Calculated properties

Si3Ti5 (P6_3/mcm, #193), interstitial F diffusion, parallel to [001] (fastest direction), F2 pressure of 1 bar, dilute-solution approximation, ignoring compound precipitation
functional: r2SCAN+rVV10 + harmonic transition-state theory on rescaled r2SCAN geometries and vibrations
remark: not checked against measurements; beyond the dilute limit, so only a formal value
log₁₀ of the permeability Φ (atoms m⁻¹ s⁻¹) at 100 °C: 50.0
log₁₀ of the permeability Φ (atoms m⁻¹ s⁻¹) at 400 °C: 35.4
log₁₀ of the permeability Φ (atoms m⁻¹ s⁻¹) at 800 °C: 28.8

Mo3Si (Pm-3n, #223), interstitial N diffusion, NH3 and H2 partial pressures of 1 bar each, dilute-solution approximation, compound formation neglected
functional: r2SCAN + harmonic transition-state theory
remark: not checked against measurements
log₁₀ of the permeability Φ (atoms m⁻¹ s⁻¹) at 100 °C: -27.0
log₁₀ of the permeability Φ (atoms m⁻¹ s⁻¹) at 400 °C: -4.3
log₁₀ of the permeability Φ (atoms m⁻¹ s⁻¹) at 800 °C: 6.5

AlN2Ti (I4_1/amd, #141), interstitial Cl diffusion, Cl on the N site with that N atom displaced, fastest direction, in the (001) plane, 1 bar each of HCl and H2, dilute limit, no compound formation
functional: r2SCAN+rVV10 + harmonic transition-state theory on rescaled r2SCAN geometries and vibrations
remark: not checked against measurements; the small cell strains the interstitial, raising its energy; the small cell strains the saddle, raising its energy; a lower path may have been missed
log₁₀ of the permeability Φ (atoms m⁻¹ s⁻¹) at 100 °C: -145.9
log₁₀ of the permeability Φ (atoms m⁻¹ s⁻¹) at 400 °C: -73.5
log₁₀ of the permeability Φ (atoms m⁻¹ s⁻¹) at 800 °C: -39.9

NZr (Fm-3m, #225), interstitial Br diffusion, Br_N at rest (N ejected), p(HBr) = p(H2) = 1 bar, infinite dilution, compound formation suppressed
functional: RPBE + harmonic transition-state theory on rescaled r2SCAN geometries and vibrations
remark: not checked against measurements; the small cell strains the interstitial, raising its energy; the small cell strains the saddle, raising its energy
log₁₀ of the permeability Φ (atoms m⁻¹ s⁻¹) at 100 °C: -144.8
log₁₀ of the permeability Φ (atoms m⁻¹ s⁻¹) at 400 °C: -72.9
log₁₀ of the permeability Φ (atoms m⁻¹ s⁻¹) at 800 °C: -39.4

Si2Ta (P6_222, #180), interstitial C diffusion, along [001], the fastest diffusion direction, p(CH4) = p(H2) = 1 bar, assuming a dilute solution and no compound formation
functional: PBEsol + harmonic transition-state theory on rescaled r2SCAN geometries and vibrations
remark: not checked against measurements
log₁₀ of the permeability Φ (atoms m⁻¹ s⁻¹) at 100 °C: -39.0
log₁₀ of the permeability Φ (atoms m⁻¹ s⁻¹) at 400 °C: -9.4
log₁₀ of the permeability Φ (atoms m⁻¹ s⁻¹) at 800 °C: 4.6

IrO2 (P4_2/mnm, #136), interstitial Cl diffusion, Cl on the O site with that atom kicked out in the ground state, along the fastest diffusion direction, [001], HCl and H2 at 1 bar each, assuming a dilute solution and no compound formation
functional: r2SCAN + harmonic transition-state theory
remark: not checked against measurements; one saddle of the network is mostly a move of host atoms, with an assumed prefactor; an unconverged hop may be higher; a lower path may have been missed; reaching this path from the most stable site may cost more
log₁₀ of the permeability Φ (atoms m⁻¹ s⁻¹) at 100 °C: -88.4
log₁₀ of the permeability Φ (atoms m⁻¹ s⁻¹) at 400 °C: -41.5
log₁₀ of the permeability Φ (atoms m⁻¹ s⁻¹) at 800 °C: -19.7

Pd (Fm-3m, #225), interstitial F diffusion, HF and H2 partial pressures of 1 bar each, dilute-solution approximation, compound formation neglected
functional: r2SCAN + harmonic transition-state theory
remark: not checked against measurements; run without spin, though r2SCAN would give the crystal moments
log₁₀ of the permeability Φ (atoms m⁻¹ s⁻¹) at 100 °C: -35.2
log₁₀ of the permeability Φ (atoms m⁻¹ s⁻¹) at 400 °C: -11.3
log₁₀ of the permeability Φ (atoms m⁻¹ s⁻¹) at 800 °C: -0.1

Ta (Im-3m, #229), interstitial Ar diffusion, argon pressure of 1 bar, dilute limit assumed, ignoring compound formation
functional: RPBE + harmonic transition-state theory on rescaled r2SCAN geometries and vibrations
remark: not checked against measurements
log₁₀ of the permeability Φ (atoms m⁻¹ s⁻¹) at 100 °C: -115.6
log₁₀ of the permeability Φ (atoms m⁻¹ s⁻¹) at 400 °C: -57.3
log₁₀ of the permeability Φ (atoms m⁻¹ s⁻¹) at 800 °C: -30.3